Formula	Space group	Case	Functional	Calculated band gap [eV]
TiTa$_2$Ge$_3$Si$_3$	C2	(001) slab, 20.0 Å thick film	r²SCAN	0.00